GW (G₀W₀@PBE) gives tetragonal AlBAs2 (P-4m2) a computed energy band gap of 1.26 eV.